Computed values

- Ni3Cd (space group I4/mmm): SevenNet-l3i5 (machine-learned potential) formation energy from the elements 0.11 eV atom⁻¹
- orthorhombic Mn3AlB4 (space group #47), (001) in-plane biaxial strain of +1%: SevenNet-l3i5 (machine-learned potential) (remark: doubtful: it relaxed to a cell whose proportions differ from the given one's by over 8%) ΔE vs. the undeformed cell 2.008 meV/atom, average in-plane normal stress (+ tensile, − compressive) 3.706 GPa